Computed values

Task: estimate the optB88-vdW result for the (001) surface of Au₆CuIn₂ (space group P4₂/mnm, tetragonal) (6.0 Å film) (remark: doubtful).
Answer: near-Fermi-level density of states (DOS, window half-width ≈ 0.2 eV) 0.365 states/eV per atom

Q: What does LDA give for the (11-20) surface of Nb3V4Sn2 (space group P-3m1) (6.7 Å film)?
A: The near-Fermi-level density of states (DOS, window half-width ≈ 0.2 eV) is 1.269 states/eV per atom.

Q: What does HSE06 give for Ti5WZn2 (space group I4/mmm)?
A: The near-Fermi-level density of states (DOS, window half-width ≈ 0.2 eV) is 0.775 states/eV per atom.

Q: What does MS-PBEl give for the (100) surface of SrNbIr (space group P4/nmm, tetragonal) (11.3 Å film)?
A: The near-Fermi-level density of states (DOS, window half-width ≈ 0.2 eV) is 1.036 states/eV per atom.

Q: What does r²SCAN give for the (010) surface of MgPtPd₄ (space group Cmmm, orthorhombic) (11.6 Å film)?
A: The near-Fermi-level density of states (DOS, window half-width ≈ 0.2 eV) is 1.067 states/eV per atom.

Q: What does optB88-vdW give for a (101̄0)-oriented slab of Ca₂MgIn₆ (about 11 Å thick (on the ordered crystal's own axes), with Tl for the outermost In)?
A: The near-Fermi-level density of states (DOS, window half-width ≈ 0.2 eV) is 0.418 states/eV per atom.

Task: estimate the PBEsol result for the (110) surface of Mg4La5Al (space group P4/mmm) (10.9 Å film).
Answer: near-Fermi-level density of states (DOS, window half-width ≈ 0.2 eV) 1.023 states/eV per atom

Task: estimate the r²SCAN result for the (101̄0) surface of ThNiAl (space group P6̄2m, hexagonal) (6.0 Å film).
Answer: near-Fermi-level density of states (DOS, window half-width ≈ 0.2 eV) 0.767 states/eV per atom